Within PBE, Si replacing Ti (SiTi) in ordered Hf$_{0.5}$Zr$_{0.25}$Ti$_{0.25}$O$_2$ (I-4, No. 82) (1 in every 4 substituted) is found to have a substitutional energy of 1.07 eV.